First-principles data

| Crystal | Case | Functional | Ru-F distance at the transition state (a bond that the reaction forms) [Å] | Ru-F distance at the transition state (a bond that the reaction breaks) [Å] | Lower bound on the transition state's imaginary frequency [cm-1] |
|---|---|---|---|---|---|
| Ru(0001) with 8.9 F per nm² on its terrace | etch step *RuOF2 + *F → RuOF3(g) (the Ru is an adatom, and takes F from the terrace), 1.01 nm² cell | r²SCAN+rVV10 | 2.36 | 2.02 | 120 |